Calculated properties

RPBE predicts that RuCoNi2Si8 (Cmmm) has a density of states within about 0.4 eV of the Fermi energy of 0.281 states/eV per atom.